| compound | case | theory | remark | result |
|---|---|---|---|---|
| Si(111):H (1 H per top Si) | etch step (*Si)3Si• + SF6(g) → (*Si)3SiF + SF5(g) (the dangling bond taking F from SF6), supercell cross-section 1.15 nm² | transition-state theory on HSE06-D3(BJ)//r²SCAN+rVV10 | this method missed its lab check on barriers; semilocal DFT tends to lower or remove radicals' barriers | log10 of the rate of crossing the barrier in s⁻¹ (from the gas at 1 Torr, per free site, 25 °C) -2.1; log10 of the rate of crossing the barrier in s⁻¹ (from the gas at 1 Torr, per free site, 250 °C) 0.5; log10 of the rate of crossing the barrier in s⁻¹ (from the gas at 1 Torr, per free site, 600 °C) 2.0; log10 of the rate constant of crossing the barrier in s⁻¹ (from the adsorbed state, 25 °C) 5.6; log10 of the rate constant of crossing the barrier in s⁻¹ (from the adsorbed state, 250 °C) 9.0 |
| α-cristobalite SiO2(101) with 4.9 single silanols per nm² | etch step (*O)3SiF + CF4(g) → (*O)2SiF2 + *OCF3 (CF4 breaking the Si-O back bond), 1.63 nm² cell | transition-state theory on HSE06-D3(BJ)//r²SCAN+rVV10 with a ωB97M-V cluster correction | r2SCAN+rVV10 missed its lab check on barriers | log10 of the rate of crossing the barrier in s⁻¹ (from the gas at 1 Torr, per free site, 25 °C) -57.2; log10 of the rate of crossing the barrier in s⁻¹ (from the gas at 1 Torr, per free site, 250 °C) -31.8; log10 of the rate of crossing the barrier in s⁻¹ (from the gas at 1 Torr, per free site, 600 °C) -18.0; log10 of the rate constant of crossing the barrier in s⁻¹ (from the adsorbed state, 25 °C) -49.4; log10 of the rate constant of crossing the barrier in s⁻¹ (from the adsorbed state, 250 °C) -23.2 |
| bare Ir(111) surface | etch step SF6(g) → 3 F (each on 1 Ir) + SF3 (near the surface, with no covalent bond to it), where the SF3 is held as a cation (SF6 breaking its S-F bond), 1.02 nm^2 surface supercell | transition-state theory on RPBE//r²SCAN+rVV10 | not checked against measurements; a structure isn't fully relaxed | log10 of the rate of crossing the barrier in s⁻¹ (from the gas at 1 Torr, per free site, 25 °C) -13.9; log10 of the rate of crossing the barrier in s⁻¹ (from the gas at 1 Torr, per free site, 250 °C) -6.1; log10 of the rate of crossing the barrier in s⁻¹ (from the gas at 1 Torr, per free site, 600 °C) -1.7 |
| otherwise H-covered 4H-SiC(000-1) with bilayer steps | reaction SiH4(g) → SiH3* + H* (dissociative adsorption) at two neighbouring atoms of a step's edge (bare Si and bare Si), 2.62 nm² cell | transition-state theory on rev-vdW-DF2//r²SCAN+rVV10 | r2SCAN+rVV10 missed its lab check on barriers; a barrierless path may exist; a spin crossing wasn't calculated; a structure isn't fully relaxed; its electronic state is in doubt | log10 of the rate of crossing the barrier in s⁻¹ (from the gas at 1 Torr, per free site, 1100 °C) 4.4; log10 of the rate of crossing the barrier in s⁻¹ (from the gas at 1 Torr, per free site, 1350 °C) 4.3; log10 of the rate of crossing the barrier in s⁻¹ (from the gas at 1 Torr, per free site, 1600 °C) 4.3 |
| otherwise H-covered Ge(001)-2×1 | reaction SiH4(g) → SiH3* + H* (dissociative adsorption) at the two atoms of one dimer (bare Ge and bare Ge), 2.56 nm² cell | transition-state theory on HSE06-D3(BJ)//r²SCAN+rVV10 with a ωB97M-V cluster correction | r2SCAN+rVV10 missed its lab check on barriers | log10 of the rate of crossing the barrier in s⁻¹ (from the gas at 1 Torr, per free site, 300 °C) -0.4; log10 of the rate of crossing the barrier in s⁻¹ (from the gas at 1 Torr, per free site, 400 °C) 0.1; log10 of the rate of crossing the barrier in s⁻¹ (from the gas at 1 Torr, per free site, 500 °C) 0.6; log10 of the rate constant of crossing the barrier in s⁻¹ (from the adsorbed state, 300 °C) 5.5; log10 of the rate constant of crossing the barrier in s⁻¹ (from the adsorbed state, 400 °C) 6.5; log10 of the rate constant of crossing the barrier in s⁻¹ (from the adsorbed state, 500 °C) 7.2 |
| clean Si0.25Ge0.75(001)-2×1 | reaction Si2H6(g) → Si2H5* + H* (dissociative adsorption) at the two atoms of one dimer (bare Si and bare Si), 2.51 nm² cell | transition-state theory on rev-vdW-DF2//r²SCAN+rVV10 | r2SCAN+rVV10 missed its lab check on barriers; one random arrangement of the alloy | log10 of the rate of crossing the barrier in s⁻¹ (from the gas at 1 Torr, per free site, 300 °C) 3.0; log10 of the rate of crossing the barrier in s⁻¹ (from the gas at 1 Torr, per free site, 400 °C) 2.7; log10 of the rate of crossing the barrier in s⁻¹ (from the gas at 1 Torr, per free site, 500 °C) 2.6; log10 of the rate constant of crossing the barrier in s⁻¹ (from the adsorbed state, 300 °C) 10.7; log10 of the rate constant of crossing the barrier in s⁻¹ (from the adsorbed state, 400 °C) 10.9; log10 of the rate constant of crossing the barrier in s⁻¹ (from the adsorbed state, 500 °C) 11.1 |
| clean (010)-oriented α-MoO3 slab | ligand transfer O* + SiF4 → O-SiF3* + F*, which hands F to a top Mo atom (originally bonded to 6 O), 1.29 nm^2 surface supercell | transition-state theory on HSE06-D3(BJ)//r²SCAN+rVV10 | not checked against measurements; a lower path may exist; the slab may be too thin | log10 of the rate of crossing the barrier in s⁻¹ (from the gas at 1 Torr, per free site, 150 °C) -13.6; log10 of the rate of crossing the barrier in s⁻¹ (from the gas at 1 Torr, per free site, 250 °C) -10.8; log10 of the rate of crossing the barrier in s⁻¹ (from the gas at 1 Torr, per free site, 350 °C) -8.9; log10 of the rate constant of crossing the barrier in s⁻¹ (from the adsorbed state, 150 °C) -5.5; log10 of the rate constant of crossing the barrier in s⁻¹ (from the adsorbed state, 250 °C) -2.3; log10 of the rate constant of crossing the barrier in s⁻¹ (from the adsorbed state, 350 °C) -0.2 |
| bare α-Al2O3(0001) | reaction H2 → H* + H* (dissociative adsorption), 1.37 nm² cell | transition-state theory on rev-vdW-DF2//r²SCAN+rVV10 | r2SCAN+rVV10 missed its lab check on barriers | log10 of the rate of crossing the barrier in s⁻¹ (from the gas at 1 Torr, per free site, 100 °C) -4.3; log10 of the rate of crossing the barrier in s⁻¹ (from the gas at 1 Torr, per free site, 200 °C) -2.6; log10 of the rate of crossing the barrier in s⁻¹ (from the gas at 1 Torr, per free site, 300 °C) -1.6; log10 of the rate of crossing the barrier in s⁻¹ (from the gas at 1 Torr, per free site, 400 °C) -0.8 |
| Cl-covered Si0.5Ge0.5(001) 2×1 surface, epitaxially strained by −2.0% to match Si | reaction H(g) + Cl* → HCl(g) (abstraction by a radical) at a surface Si atom, periodic surface cell, 2.36 nm² | transition-state theory on r²SCAN+rVV10 | this method missed its lab check on barriers; one random arrangement of the alloy | log10 of the rate of crossing the barrier in s⁻¹ (from the gas at 1 Torr, per free site, 400 °C) 4.5; log10 of the rate of crossing the barrier in s⁻¹ (from the gas at 1 Torr, per free site, 600 °C) 4.9; log10 of the rate of crossing the barrier in s⁻¹ (from the gas at 1 Torr, per free site, 800 °C) 5.1; log10 of the rate of crossing the barrier in s⁻¹ (from the gas at 1 Torr, per free site, 1000 °C) 5.3 |
| chlorinated monoclinic HfO2(-111), with 9.2 Cl per nm² | ligand transfer Cl* + BBr3 → Br* + BClBr2, which hands Br to a top Hf atom (originally bonded to 4 O and 3 Cl), 1.31 nm² cell | transition-state theory on r²SCAN+rVV10 | this method missed its lab check on barriers; a lower path may exist; includes the strain of a crowded layer | log10 of the rate of crossing the barrier in s⁻¹ (from the gas at 1 Torr, per free site, 150 °C) -14.5; log10 of the rate of crossing the barrier in s⁻¹ (from the gas at 1 Torr, per free site, 250 °C) -11.6; log10 of the rate of crossing the barrier in s⁻¹ (from the gas at 1 Torr, per free site, 350 °C) -9.6; log10 of the rate constant of crossing the barrier in s⁻¹ (from the adsorbed state, 150 °C) -6.8; log10 of the rate constant of crossing the barrier in s⁻¹ (from the adsorbed state, 250 °C) -3.2; log10 of the rate constant of crossing the barrier in s⁻¹ (from the adsorbed state, 350 °C) -0.8 |
| clean Si(001)-2×1 with a single Sn atom immediately beneath the site | reaction AsH3(g) → AsH2* + H* (dissociative adsorption) at the two atoms of one dimer (bare Si and bare Si), periodic surface cell, 2.36 nm² | transition-state theory on RPBE//r²SCAN+rVV10 | r2SCAN+rVV10 missed its lab check on barriers | log10 of the rate of crossing the barrier in s⁻¹ (from the gas at 1 Torr, per free site, 400 °C) 0.9; log10 of the rate of crossing the barrier in s⁻¹ (from the gas at 1 Torr, per free site, 600 °C) 1.3; log10 of the rate of crossing the barrier in s⁻¹ (from the gas at 1 Torr, per free site, 800 °C) 1.6; log10 of the rate of crossing the barrier in s⁻¹ (from the gas at 1 Torr, per free site, 1000 °C) 1.8 |
| otherwise clean GaN(10-10) surface | reaction NH3(g) + H* → NH2* + H2(g) (exchange with a surface group; the molecule's H atom bonds to the surface group's H atom, and the rest of the molecule stays on the surface) at a surface Ga atom, periodic surface cell, 1.32 nm² | transition-state theory on HSE06-D3(BJ)//r²SCAN+rVV10 | not checked against measurements | log10 of the rate of crossing the barrier in s⁻¹ (from the gas at 1 Torr, per free site, 700 °C) 2.1; log10 of the rate of crossing the barrier in s⁻¹ (from the gas at 1 Torr, per free site, 900 °C) 2.5; log10 of the rate of crossing the barrier in s⁻¹ (from the gas at 1 Torr, per free site, 1100 °C) 2.7; log10 of the rate constant of crossing the barrier in s⁻¹ (from the adsorbed state, 700 °C) 4.7; log10 of the rate constant of crossing the barrier in s⁻¹ (from the adsorbed state, 900 °C) 6.4; log10 of the rate constant of crossing the barrier in s⁻¹ (from the adsorbed state, 1100 °C) 7.6 |
| AlN(0001) (top-layer Al sites: 75% Al-OH, 25% Al-H2O) | etch step *Al + *OH + HBr(g) → *Al-Br + H2O(g) (HBr turning OH into H2O), supercell cross-section 1.00 nm² | transition-state theory on RPBE//r²SCAN+rVV10 | not checked against measurements; a higher saddle may lie on the way; other bonds change too; the polar slab has an unscreened field; the products lie above the transition state; the saddle covers only a later part of the step; the saddle may be that of another motion; the surface is metastable, as it has a lower form | log10 of the rate of crossing the barrier in s⁻¹ (from the gas at 1 Torr, per free site, 250 °C) -1.6; log10 of the rate of crossing the barrier in s⁻¹ (from the gas at 1 Torr, per free site, 600 °C) -0.5; log10 of the rate constant of crossing the barrier in s⁻¹ (from the start of the path, 25 °C) 4.2; log10 of the rate constant of crossing the barrier in s⁻¹ (from the start of the path, 250 °C) 7.6 |
| beta-Si3N4 (0001) surface, 6.0 NH2/nm² + 6.0 NH/nm² | reaction N-MoCl4* + N2H4 → N-MoCl3(NHNH2)* + HCl (co-reactant's ligand exchange; following N-H* + MoCl5 → N-MoCl4* + HCl; the grafted Mo is bonded to one N of the surface; one surface proton has also moved), periodic surface cell, 1.50 nm² | transition-state theory on HSE06-D3(BJ)//r²SCAN+rVV10 | r2SCAN+rVV10 missed its lab check on barriers; a lower path may exist; the products lie above the transition state; the saddle may be that of another motion | log10 of the rate of crossing the barrier in s⁻¹ (from the gas at 1 Torr, per free site, 100 °C) -1.1; log10 of the rate of crossing the barrier in s⁻¹ (from the gas at 1 Torr, per free site, 200 °C) -0.5; log10 of the rate of crossing the barrier in s⁻¹ (from the gas at 1 Torr, per free site, 300 °C) 0.0; log10 of the rate of crossing the barrier in s⁻¹ (from the gas at 1 Torr, per free site, 400 °C) 0.3; log10 of the rate constant of crossing the barrier in s⁻¹ (from the adsorbed state, 100 °C) -0.9; log10 of the rate constant of crossing the barrier in s⁻¹ (from the adsorbed state, 200 °C) 2.1 |
| H-terminated In0.5Ga0.5P(001)-(2×2) | reaction Ga(CH3)3(g) + H* → Ga(CH3)2* + CH4(g) (exchange with a surface group; the molecule's C atom bonds to the surface group's H atom, and the rest of the molecule stays on the surface) at a surface P atom, one hydrogen atom per dimer, 1.28 nm² surface cell | transition-state theory on RPBE//r²SCAN+rVV10 | not checked against measurements; one random arrangement of the alloy | log10 of the rate of crossing the barrier in s⁻¹ (from the gas at 1 Torr, per free site, 400 °C) -6.1; log10 of the rate of crossing the barrier in s⁻¹ (from the gas at 1 Torr, per free site, 550 °C) -4.9; log10 of the rate of crossing the barrier in s⁻¹ (from the gas at 1 Torr, per free site, 700 °C) -4.0 |
| free sheet of graphene | etch step ClF3(g) → ClF2 (near the surface, with no covalent bond to it) + F (on 1 C), where the ClF2 is held as an anion (ClF3 breaking its Cl-F bond), 1.30 nm^2 surface supercell | transition-state theory on RPBE//r²SCAN+rVV10 | not checked against measurements | log10 of the rate of crossing the barrier in s⁻¹ (from the gas at 1 Torr, per free site, 25 °C) -2.5; log10 of the rate of crossing the barrier in s⁻¹ (from the gas at 1 Torr, per free site, 250 °C) -0.1; log10 of the rate of crossing the barrier in s⁻¹ (from the gas at 1 Torr, per free site, 600 °C) 1.4; log10 of the rate constant of crossing the barrier in s⁻¹ (from the start of the path, 25 °C) 7.1 |